First-principles data

At the r2SCAN level, Ti6NbPt5 (P2/m) shows a density of states at the Fermi level of 0.67 per eV per atom.